First-principles data

Hf2TiN3 (I4/mmm), neutral N vacancy (next to 5 Hf and 1 Ti), 30-atom cell by PBEsol → density of electronic states g(E) within roughly 0.4 eV on either side of the Fermi level 0.372 states/eV per atom
MgY2Ge2 (P4/mbm), Si substituting for Ge, 25% Si by PBEsol → density of electronic states g(E) within roughly 0.4 eV on either side of the Fermi level 0.325 states/eV per atom
Al₃Ru₂ (I4/mmm, #139), Zn substitutional on Al (ZnAl) (next to 6 Al and 8 Ru), 1-in-15 replacement by r2SCAN → density of electronic states g(E) within roughly 0.4 eV on either side of the Fermi level 0.298 states/eV per atom
PdNiSi2 (Pmn21), neutral Si vacancy (site 1 of 2), 32-atom cell by PBEsol → density of electronic states g(E) within roughly 0.4 eV on either side of the Fermi level 0.274 states/eV per atom
GaAl₃N₂As₂ (Fmm2, #42) by revPBE+D3(BJ) → density of electronic states g(E) within roughly 0.4 eV on either side of the Fermi level 0.147 states/eV per atom, excess enthalpy over a mechanical mixture of P4̄m2 Ga₂NAs and P4̄m2 Al₂NAs -4.709 meV per atom
T2-Mo₅B₂Si, Cr substitutional on Mo (CrMo) (4-fold site), x_Cr = 5% by PBEsol → density of electronic states g(E) within roughly 0.4 eV on either side of the Fermi level 0.638 states/eV per atom
Zn₆VTi (P4/mmm, #123) by r2SCAN → density of electronic states g(E) within roughly 0.4 eV on either side of the Fermi level 0.568 states/eV per atom
TaCsTe₃ (P6₃/mmc, #194) by r2SCAN → density of electronic states g(E) within roughly 0.4 eV on either side of the Fermi level 0.357 states/eV per atom
VTiHfN₃ (P3̄m1, #164) by LDA → density of electronic states g(E) within roughly 0.4 eV on either side of the Fermi level 0.537 states/eV per atom
TiP-type ZrAs (P63/mmc), neutral Zr vacancy, 32-atom cell by PBE → density of electronic states g(E) within roughly 0.4 eV on either side of the Fermi level 0.410 states/eV per atom
TlZr₃ (Pm3̄n, #223) by PBEsol → density of electronic states g(E) within roughly 0.4 eV on either side of the Fermi level 0.978 states/eV per atom
TaSiC₂ (P3m1, #156), with +4.5% equibiaxial strain parallel to (0001) in the ordered crystal's frame by MS2 → density of electronic states g(E) within roughly 0.4 eV on either side of the Fermi level 0.403 states/eV per atom
niobium disulfide, 2D form by WC → density of electronic states g(E) within roughly 0.4 eV on either side of the Fermi level 0.689 states/eV per atom
δ-titanium hydride (Fm3̄m, #225), Hf substitutional on Ti (HfTi), 1-in-16 replacement by PBEsol → density of electronic states g(E) within roughly 0.4 eV on either side of the Fermi level 0.453 states/eV per atom
Si₄Ge₃C (P4̄3m, #215), neutral C vacancy (VC), 64 atoms per supercell by optB88-vdW → density of electronic states g(E) within roughly 0.4 eV on either side of the Fermi level 0.192 states/eV per atom
NbScS₂Se₂ (P3m1, #156), Bi substitutional on Se (BiSe) (next to 3 Nb), 1-in-8 replacement by PBE+D3(BJ) → density of electronic states g(E) within roughly 0.4 eV on either side of the Fermi level 0.470 states/eV per atom